First-principles data

r2SCAN+rVV10 predicts that Fe(SCN)2 (C2/m) has a calculated density of 2.86 g/cm^3, an energy relative to competing phases of 385 meV per atom and a cohesive energy per atom of 5.02 eV/atom. r²SCAN gives Ca3TiO5 (P21/c) (no spin) a calculated density of 3.45 g/cm^3 and a cohesive energy per atom of 6.09 eV/atom.